Simulation summary

Within DD-PBE0 on HSE06 geometries, a zinc-for-gallium substitution neighboring a chlorine-for-oxygen substitution (ZnGa–ClO) in monoclinic Ga2O3 (charge +1, spin 1/2, on the Ga site with 4 O at a mean 1.84 Å and the O site with 3 Ga at a mean 1.91 Å, about C1 symmetry, nucleus: Ga with 4 O at 1.82 to 1.90 Å, 1.9 Å from the atom with the most spin) (remark: the isotropic part lacks core polarization) is found to have an A_iso(⁶⁹Ga) of -56.9 MHz and a ⁶⁹Ga anisotropic hyperfine parameter b (A∥ = a + 2b) of -0.87 MHz.
A gallium-on-arsenic antisite defect neighboring a boron-for-gallium substitution (GaAs–BGa) in zinc-blende GaAs (F-43m) (charge +1, spin 1/2, about Cs symmetry, nucleus: Ga with 4 As at 2.45 to 2.48 Å, 6.08 Å from the atom with the most spin, mean of 2 alike) was studied in PBEsol on HSE06 geometries (remark: probably depends on the cell's size; the isotropic part lacks core polarization), where its A_iso(⁶⁹Ga) equals 19.2 MHz and its ⁶⁹Ga anisotropic hyperfine parameter b (A∥ = a + 2b) equals 4.31 MHz.
A zinc-for-gallium substitution neighboring an iron-for-gallium substitution (ZnGa–FeGa) in wurtzite GaN (P63mc) (charge 0, spin 2, about C1 symmetry, nucleus: Ga with 4 N at 1.94 to 1.99 Å, 3.19 Å from the atom with the most spin) was studied in r2SCAN on HSE06 geometries (remark: the isotropic part lacks core polarization; in a test radical the isotropic part was over 25% off the all-electron value), where its A_iso(⁶⁹Ga) equals 13.2 MHz and its ⁶⁹Ga anisotropic hyperfine parameter b (A∥ = a + 2b) equals 0.57 MHz.
A hafnium-for-gallium substitution (HfGa) in 3C-GaP (charge 0, spin 1/2, about D2 symmetry, nucleus: Ga with 4 P at 2.35 to 2.37 Å, 3.92 Å from the atom with the most spin, mean of 4 alike) was studied in hybrid DFT (HSE06) (remark: the isotropic part lacks core polarization), where its A_iso(⁶⁹Ga) equals 217 MHz and its ⁶⁹Ga anisotropic hyperfine parameter b (A∥ = a + 2b) equals 4.67 MHz.
A magnesium-for-silicon substitution neighboring a gallium-for-silicon substitution (MgSi–GaSi) in alpha-quartz SiO2 (charge 0, spin 1/2, about C1 symmetry, nucleus: Ga with 4 O at 1.74 to 2.21 Å, part of the defect, 3.55 Å from the atom with the most spin) was studied in DD-PBE0 on HSE06 geometries (remark: the isotropic part lacks core polarization), where its A_iso(⁶⁹Ga) equals -0.34 MHz and its ⁶⁹Ga anisotropic hyperfine parameter b (A∥ = a + 2b) equals 0.34 MHz.